crystal; case; method; remark; net number of Mo atoms deposited per unit area per cycle at 100 °C [atoms/nm²]; net number of Mo atoms deposited per unit area per cycle at 200 °C [atoms/nm²]
thermal atomic layer deposition of Mo on Mo(110) from MoF6 and H2, with MoF6 dosed first; doses: 10 Pa for 2 s then 100 Pa for 10 s, with 5 s purges; a mean-field microkinetic model on r²SCAN+rVV10//rev-vdW-DF2 (worse than guessing on published processes); "this model missed its lab check; no growth of Mo; that may be false, as this functional puts deposition too far uphill"; 0.00; 0.00